Calculated properties

When wurtzite ZnO with 16.7% Na and 16.7% B on the cation sublattice (fully relaxed, single Zn32Na8B8O48 SQS) is calculated with r2SCAN+rVV10 (remark: this method missed its lab check), the optical dielectric constant normal to the c-axis is 3.65 and the electronic contribution-only relative permittivity ε∞,33, 3 ∥ c is 3.73.